PBE0-D3(BJ) gives the gas-phase reaction Mg(EtCp)2 + HF → Mg(EtCp)F + EtCpH a size of the imaginary frequency along the reaction coordinate at the transition state of 638 1/cm, a d(F-H) of the breaking bond in the transition state of 1.141 angstrom, a d(Mg-C) of the breaking bond in the transition state of 3.152 angstrom, a C···H separation in the TS structure for the nascent bond of 1.434 angstrom and a Mg···F separation in the TS structure for the nascent bond of 1.932 angstrom.
HISS gives an interstitial O2 molecule in a-InGaO with In:Ga = 1:5 (referenced to O2 gas with the Fermi level at the bottom of the conduction band, in the configuration beside a void that for defect charge 0 is triplet O2, one oxygen atom bonded to no metal and the other to gallium at 2.34 Å) (remark: a learned potential made the glass; not checked against measurements, and a related check on crystals missed; without dispersion; one site in one model) an E_form, charge state 0 of 1.15 eV, an E_form, charge state -1 of -0.81 eV and an E_form, charge state -2 of -1.88 eV.
harmonic transition-state theory on rev-vdW-DF2 gives the reaction Al(CH3)2Cl* → Al(CH3)2* + Cl* on Al-terminated θ-CuAl2(001) precovered with 6.8 CH3 per nm² (in-plane cell area 1.46 nm²) (remark: this method missed its lab check on clean surfaces' barriers; the surface itself rearranges; the layer rearranges into a higher form than its reference, and a lower one may exist; the saddle is mainly another motion than the bond's breaking) a log10 of the rate constant of the forward reaction in s⁻¹ at 200 °C of 1.1, a log10 of the rate constant of the forward reaction in s⁻¹ at 300 °C of 2.8, a log10 of the rate constant of the forward reaction in s⁻¹ at 400 °C of 4.0, a log10 of the reverse reaction rate per site in s⁻¹ at unit coverages and 300 °C of 9.0 and a log10(sr) at 300 °C, with sr the reactive sticking coefficient without blocking by the layer of -9.9.
ωB97M-V//r2SCAN+rVV10 gives the reaction Al(Me2amd)3* + 3 H* (on O) → Al vacancy holding 3 H + Al(Me2amd)3(g) (Me2amd = N,N'-dimethylacetamidinate) at a top Al atom (originally bonded to 3 O) on bare α-Al2O3(0001) (1.37 nm² cell) (remark: not checked against measurements; a state may be metastable) an energy cost of releasing the etch product from the surface into the gas phase of 4.53 eV.